| Compound | Space group | Case | Method | Remark | Result | experimental value |
|---|---|---|---|---|---|---|
| YSc2N3 | Cmcm, #63 | - | DFT-PBE | - | a-axis lattice constant 4.671 angstrom; lattice parameter b 13.91 angstrom; unit-cell parameter c 4.671 angstrom; volumetric mass density 4.832 g/cm^3; mean NN distance 2.252 angstrom | - |
| YScInN3 | Imm2, #44 | - | DFT (r2SCAN) | - | volumetric mass density 6.205 g/cm^3; mean NN distance 2.303 angstrom | - |
| Ag2CeAs2 | P-3m1 | -0.5% biaxial strain in the (10-10) plane | DFT-PBE | - | mean atomic volume 22 A^3/atom | - |
| 1T-platinum ditelluride | - | +2% strain applied along the [0001] axis | r²SCAN+D3(BJ) | without LO-TO splitting | maximum zone-center phonon frequency (no LO-TO splitting) 171 cm-1 | - |
| CoPtCu | P3m1, #156 | (0001) biaxial strain, ε = -0.8% | EAM (force field) | - | energy difference ΔE with respect to the unstrained lattice 1.577 meV/atom; ⟨σ_∥⟩ (tension positive) -2.582 GPa | - |
| Zn2SeTe | P3m1, #156 | - | PET-OMat-S+D3(BJ) (machine-learned potential) | without LO-TO splitting | maximum zone-center phonon frequency (no LO-TO splitting) 213 cm-1 | - |
| carbon (C) | Fd-3m, #227 | - | HSE06@PBE | - | theoretical bandgap energy 5.3 eV | band gap = 5.48 eV (diamond, 0 K) |
| potassium metaniobate (KNbO3) | Pm-3m, #221 | (001) biaxial strain, ε = +0.75% | CHGNet 0.3.0 (machine-learned potential) | - | energy difference ΔE with respect to the unstrained lattice 1.781 meV/atom; ⟨σ_∥⟩ (tension positive) 2.740 GPa | - |
| Ga5As4Sb | R3m | +2.4% uniaxial strain along [0001] | PET-OMat-S (machine-learned potential) | - | mean atomic volume 25 A^3/atom | - |
| IrCu3 | Cmmm, #65 | 4 GPa | optB88-vdW | - | theoretical bandgap energy 0.0 eV | - |
| lanthanum lutetium oxide (LaLuO3) | P3m1, #156 | strained +6.75% in shear between [0001] and [1-100] | DFT-PBE | - | low-frequency dielectric constant 23 | unstrained LaLuO3 (perovskite, Pnma): static permittivity = 22 (single crystal) |
| GeSi7C8 | P3m1, #156 | - | DFT-PBEsol | - | m_e* 0.34 m_0 | - |
| Li4CoF7 | F-43m | - | DFT-PBEsol | doubtful | DOS within ~0.4 eV of E_F 0.325 states/eV per atom; spin polarisation near the Fermi level -97.00 % | - |
| GeSiO4 | P2_1/c, #14 | - | PET-OMAD-S (machine-learned potential) | - | mean atomic volume 9 A^3/atom | - |
| Ag3In3GaSb | Pm, #6 | - | DFT (r2SCAN) | - | mean atomic volume 23 A^3/atom | - |
| WReS2Se2 | P-6m2, #187 | 6 GPa | DFT (LDA) | - | magnetization M 0.0 μB/atom | - |
| Sc2Ta2Al3GaSi4 | C2, #5 | (001) biaxial strain, ε = -3% | DFT-PBEsol | - | DOS within ~0.4 eV of E_F 0.651 states/eV per atom | - |
| 6H-carborundum | P6_3mc, #186 | relaxed from P63mc polymorph 2 | DFT-PBEsol | - | theoretical E_g^dir 3.016 eV | SiC (cubic, F-43m): smallest direct gap = 6.0 eV (300 K) |
| orthorhombic silicon(IV) sulfide | Ibam, #72 | (001) biaxial strain, ε = +0.8% | r²SCAN+D4 | - | low-frequency dielectric constant 5 | - |
| In6TeSe2S3 | Cm, #8 | -3.6% strain applied along the [100] axis | PBE+D3(BJ) | - | theoretical bandgap energy 0.6 eV | - |
| Ni6MnO8 | R-3m, #166 | +1% biaxial strain parallel to (0001), zero out-of-plane strain | DFT-PBE | doubtful | magnetization M 0.2 μB/atom | - |
| cubic perovskite rubidium niobate | - | - | DFT (r2SCAN) | - | theoretical E_g^dir 2.347 eV | - |
| BaFe2HfO6 | R3, #146 | (0001) biaxial strain, ε = -1.2% | PET-OMat-S+D3(BJ) (machine-learned potential) | - | mean atomic volume 12 A^3/atom | - |
| ZrAsBr | - | 2D slab, +2.4% in-plane uniaxial strain perpendicular to the shortest lattice vector | PW91 | doubtful | ionization potential 5.3 eV | - |